First-principles data

| Crystal | System | Theory | Remark | log10(R_Ru(0001)/R_SiOCH) for uptake at 150 °C | log10(R_Ru(0001)/R_SiOCH) for uptake at 250 °C |
|---|---|---|---|---|---|
| bare Ru(0001) versus methylated amorphous SiO2 (SiOCH model) with 2.8 Si-CH3 per nm² and 1.4 OH per nm² | initial uptake of (1,3-cyclohexadiene)(p-cymene)ruthenium after the inhibitor acetic acid (100 Pa; a full layer wherever it stays), precursor at 10 Pa | transition-state theory on rev-vdW-DF2//r2SCAN+rVV10 (no better than guessing on published processes) | this method missed its lab check on sticking probabilities; first steps on ideal surfaces, not a film's selectivity; one patch of a glass that a learned potential made; the slab may have a lower form; this approach missed its lab check on selectivity; uptake on Ru(0001) is rough; uptake on SiOCH is rough | -16.1 | -11.8 |